DFT results

* Cd6S3Se2Te (Cm), -0.8% uniaxial strain along [010]: Stillinger-Weber (force field) volume per atom 27.1 Å^3/atom
* orthorhombic TiMo (Cmmm): LDA volume per atom 15.0 Å^3/atom